First-principles data

## rutile GeO2 in P42/mnm, Ru substituting for Ge, 1 in 8
HSE06 results
calculated largest eigenvalue gap in the neighborhood of the Fermi level: 2.642 eV
calculated energy gap between occupied and unoccupied states: 2.642 eV
total magnetic moment per cell: 2 μ_B
lab value: undoped GeO2 (rutile, P42/mnm): band gap = 4.68 eV

## BaSr in Fd-3m
PBEsol results
calculated band gap: 0.00 eV

## FePtCu2 in I-4m2, neutral vacant Fe site (Va_{Fe}), 32-atom cell, from the pure elements
SevenNet-0 (machine-learned potential) results
formation enthalpy: 0.58 eV

## Mg3La4Ge in P4/mmm, (110) surface, 13.9 Å film
PBEsol results
mean density of states in a window of roughly ±0.2 eV centred on E_F: 0.924 states/eV per atom

## Cu2AgAl3 in P4/mmm
r2SCAN results
cell parameter a: 2.858 Å
cell parameter along the c axis: 10.41 Å
density: 6.168 g/cc
average nearest-neighbor distance ⟨d_NN⟩: 2.615 Å
average bond length from Ag to its 8 closest atoms: 2.861 Å

## Sc2AlSi2 in C2/m, Ga substitutional on Si (Ga_{Si}), 1 in 12
r2SCAN results
energy of substitution: 0.44 eV

## Ru8PtRh3 in P1, close pair
r²SCAN+SOC results
mean density of states in a window of roughly ±0.4 eV centred on E_F: 0.968 states/eV per atom

## Sc2Zr2SeS5 in Pm
r2SCAN results
calculated band gap: 0.00 eV

## Nb2WSe6 in C2/m
r²SCAN+D3(BJ) results
cell parameter a: 16.30 Å
cell parameter along the b axis: 3.437 Å
cell parameter along the c axis: 7.495 Å
density: 7.145 g/cc
average nearest-neighbor distance ⟨d_NN⟩: 2.538 Å
lattice parameter β (conventional cell): 111.0 deg

## barium hexafluorosilicate(110) surface in Fm-3m, 15.1 Å film
r2SCAN results
valence band maximum below the vacuum level: 7.70 eV

## Ra2ScPtO6 in Fm-3m
OFR2 results
mean density of states in a window of roughly ±0.4 eV centred on E_F: 0.554 states/eV per atom

## La2RuNi3 in R-3m, Zr substitutional on La (Zr_{La}), 1 in 8
HSE06 results
mean density of states in a window of roughly ±0.4 eV centred on E_F: 0.528 states/eV per atom

## 4H-niobium diselenide, Cl substitutional on Se (Cl_{Se}) (site 1 of 4), 1 in 24
LDA results
mean density of states in a window of roughly ±0.4 eV centred on E_F: 0.738 states/eV per atom

## FeRhAl2(110) surface in P4/mmm, 6.2 Å film
BEEF-vdW results
net magnetic moment μ: 0.47 μ_B/atom

## TiRu2Al in P4/mmm, (110) surface, 8.5 Å film
r2SCAN results
specific surface energy: 2.59 J/m²

## YSc3Al2N6 in Cm
MACE-MPA-0 (machine-learned potential) results
average volume per atom: 11.1 Å³/atom

## Ba3Pd2Ge4, (110) slab, about 8 Å thick (on the ordered crystal's own axes), with Ni for the outermost Pd
HSE06 results
calculated band gap: 0.00 eV

## Sn3S2Se4 in C2/m, sheet, 1 layer
HSE06@PBE results
calculated band gap: 1.60 eV

## GaAl2As3 in Cmc21, (110) surface, 12.0 Å film
HSE06 results
valence band maximum below the vacuum level: 5.74 eV

## Nb2CSi(11-20) surface in P63/mmc, 4.8 Å film
r²SCAN+D3(BJ)+SOC results
remark: doubtful: it includes the strain energy of another functional's geometry
specific surface energy: 2.78 J/m²

## Pb3SSe2(100) surface in P21/m, 14.8 Å film
optPBE-vdW results
EA: 4.20 eV

## In2Ga3As3Sb2(010) surface in Cm, 8.5 Å film
vdW-DF2 results
EA: 4.27 eV

## Ag3Al4 in R-3m
r2SCAN results
cell parameter a: 2.939 Å
cell parameter along the c axis: 46.18 Å
density: 6.225 g/cc
average nearest-neighbor distance ⟨d_NN⟩: 2.743 Å
minimum interatomic distance: 2.729 Å

## K3Ir2O6 in R-3, neutral Ir vacancy (site 1 of 3), 44-atom cell
optB88-vdW results
remark: doubtful: differences from other cells or methods may come from unequal k-meshes, smearings or other settings
largest atomic spin magnetic moment: 1.081 μ_B